DFT results

formula, case, theory, remark, net spin moment [μB]
one C atom on free-standing monolayer h-BN with a Stone–Wales defect, "deposited from below, landing site, relaxed defect's faces inequivalent (one called upper)", rev-vdW-DF2 on r2SCAN+rVV10 geometries, bonds of the sheet break open; the atom heals the defect, 2